Calculated properties

* LiTeO<sub>3</sub>F in C2/m, no. 12: r²SCAN+D3(BJ) mean distance from the Te site to its 4 nearest neighbours 1.817 Å
* magnesium cadmium zinc telluride (MgCdZnTe<sub>3</sub>) in Cm, no. 8: r2SCAN mean distance from the Te site to its 4 nearest neighbours 2.764 Å
* MnCaTe<sub>2</sub>O<sub>8</sub> in C2/m, no. 12: HSE06 (remark: doubtful: the cells may differ in a second way, such as a distortion that only some of them made, so their differences needn't come from the stated change) mean distance from the Te site to its 4 nearest neighbours 1.881 Å
* MgCu2SiTe3Se in Cm: r2SCAN mean distance from the Te site to its 4 nearest neighbours 2.623 Å
* CdCu<sub>2</sub>SiTe<sub>3</sub>Se in Cm, no. 8: r2SCAN mean distance from the Te site to its 4 nearest neighbours 2.631 Å